Task: estimate the DFT (r2SCAN) result for θ-CuAl$_2$ with Ag substituted on Cu sites at the (112)[1$\bar{1}$0] symmetric tilt grain boundary (substituted for Cu where the boundary is most open, one solute atom per 0.83 nm² of grain boundary) (remark: not checked against measurements).
Answer: segregation energy from a substitutional site in bulk CuAl2 (negative if bound) -0.44 eV